evGW0@r²SCAN run on orthorhombic HfPbGe2O8 (Pmmm) finished: theoretical E_g^dir = 1.968 eV